First-principles data

2H-WS2 (space group P63/mmc) with Si replacing 2.08% of the S atoms (7.7×10²⁰ cm⁻³), layered bulk, neutral dopants in a periodic supercell, undoped r2SCAN+rVV10 lattice parameters, without SOC by HSE06 on r2SCAN+rVV10 geometries (remark: not checked against measurements; the valence band edge is ill-defined) -> theoretical mean energy of the impurity band in the gap (above the valence band edge) 0.42 eV, theoretical bottom of the impurity band in the gap (above the valence band edge) 0.37 eV, theoretical top of the impurity band in the gap (above the valence band edge) 0.60 eV, filling of the impurity band in the gap 0.0 %, share on Si of the impurity band in the gap 25 %, share on Si's neighbors of the impurity band in the gap 23 %